Simulation summary

crystal  space group  method  result
LiFeP₂O₇  P2₁  r²SCAN+U  rms vibrational amplitude of lithium along a single axis at T = 298 K 0.121 Å; rms vibrational amplitude of iron along a single axis at T = 298 K 0.072 Å; rms vibrational amplitude of phosphorus along a single axis at T = 298 K 0.070 Å; rms vibrational amplitude of oxygen along a single axis at T = 298 K 0.094 Å
TlH2PO3  Pna21  r2SCAN meta-GGA  rms vibrational amplitude of thallium along a single axis at T = 298 K 0.170 Å; rms vibrational amplitude of hydrogen along a single axis at T = 298 K 0.217 Å; rms vibrational amplitude of phosphorus along a single axis at T = 298 K 0.150 Å; rms vibrational amplitude of oxygen along a single axis at T = 298 K 0.190 Å
Ti(H₂PO₄)(PO₄)  P2₁/c  r²SCAN+rVV10  rms vibrational amplitude of titanium along a single axis at T = 298 K 0.073 Å; rms vibrational amplitude of hydrogen along a single axis at T = 298 K 0.197 Å; rms vibrational amplitude of phosphorus along a single axis at T = 298 K 0.081 Å; rms vibrational amplitude of oxygen along a single axis at T = 298 K 0.116 Å
spinel Cu₂GeO₄  I4₁/amd  r2SCAN meta-GGA  rms vibrational amplitude of copper along a single axis at T = 298 K 0.079 Å; rms vibrational amplitude of germanium along a single axis at T = 298 K 0.067 Å; rms vibrational amplitude of oxygen along a single axis at T = 298 K 0.085 Å
TaON  I41md  r2SCAN meta-GGA  rms vibrational amplitude of tantalum along a single axis at T = 298 K 0.058 Å; rms vibrational amplitude of oxygen along a single axis at T = 298 K 0.086 Å; rms vibrational amplitude of nitrogen along a single axis at T = 298 K 0.075 Å
AgGaTeSe  I2₁2₁2₁  r²SCAN+rVV10  rms vibrational amplitude of silver along a single axis at T = 298 K 0.188 Å; rms vibrational amplitude of gallium along a single axis at T = 298 K 0.121 Å; rms vibrational amplitude of tellurium along a single axis at T = 298 K 0.128 Å; rms vibrational amplitude of selenium along a single axis at T = 298 K 0.131 Å
TiP2Se6  R3  r²SCAN+rVV10  rms vibrational amplitude of titanium along a single axis at T = 298 K 0.105 Å; rms vibrational amplitude of phosphorus along a single axis at T = 298 K 0.102 Å; rms vibrational amplitude of selenium along a single axis at T = 298 K 0.116 Å
MnCrVS₄  Cm  r2SCAN meta-GGA  rms vibrational amplitude of manganese along a single axis at T = 298 K 0.088 Å; rms vibrational amplitude of chromium along a single axis at T = 298 K 0.075 Å; rms vibrational amplitude of vanadium along a single axis at T = 298 K 0.078 Å; rms vibrational amplitude of sulfur along a single axis at T = 298 K 0.080 Å
TiTaV₂O₆  P1  r²SCAN+U  rms vibrational amplitude of titanium along a single axis at T = 298 K 0.063 Å; rms vibrational amplitude of tantalum along a single axis at T = 298 K 0.057 Å; rms vibrational amplitude of vanadium along a single axis at T = 298 K 0.064 Å; rms vibrational amplitude of oxygen along a single axis at T = 298 K 0.073 Å
Tl₃PO₄  P6₃  r2SCAN meta-GGA  rms vibrational amplitude of thallium along a single axis at T = 298 K 0.153 Å; rms vibrational amplitude of phosphorus along a single axis at T = 298 K 0.120 Å; rms vibrational amplitude of oxygen along a single axis at T = 298 K 0.157 Å
MgIrO₄  Pnc2  r2SCAN meta-GGA  rms vibrational amplitude of magnesium along a single axis at T = 298 K 0.072 Å; rms vibrational amplitude of iridium along a single axis at T = 298 K 0.049 Å; rms vibrational amplitude of oxygen along a single axis at T = 298 K 0.071 Å
quartz-type BPO₄  P3₁21  r2SCAN meta-GGA  rms vibrational amplitude of boron along a single axis at T = 298 K 0.065 Å; rms vibrational amplitude of phosphorus along a single axis at T = 298 K 0.056 Å; rms vibrational amplitude of oxygen along a single axis at T = 298 K 0.079 Å
TlErP₂Se₆  P2₁  r²SCAN+rVV10  rms vibrational amplitude of thallium along a single axis at T = 298 K 0.162 Å; rms vibrational amplitude of erbium along a single axis at T = 298 K 0.104 Å; rms vibrational amplitude of phosphorus along a single axis at T = 298 K 0.100 Å; rms vibrational amplitude of selenium along a single axis at T = 298 K 0.117 Å
BaMnPtO₆  P312  r2SCAN meta-GGA  rms vibrational amplitude of barium along a single axis at T = 298 K 0.098 Å; rms vibrational amplitude of manganese along a single axis at T = 298 K 0.076 Å; rms vibrational amplitude of platinum along a single axis at T = 298 K 0.071 Å; rms vibrational amplitude of oxygen along a single axis at T = 298 K 0.097 Å
CdSnAsP  R3m  r²SCAN+rVV10  rms vibrational amplitude of cadmium along a single axis at T = 298 K 0.140 Å; rms vibrational amplitude of tin along a single axis at T = 298 K 0.112 Å; rms vibrational amplitude of arsenic along a single axis at T = 298 K 0.109 Å; rms vibrational amplitude of phosphorus along a single axis at T = 298 K 0.126 Å
Ba₂OS  Pmn2₁  r²SCAN+rVV10  rms vibrational amplitude of barium along a single axis at T = 298 K 0.107 Å; rms vibrational amplitude of oxygen along a single axis at T = 298 K 0.126 Å; rms vibrational amplitude of sulfur along a single axis at T = 298 K 0.106 Å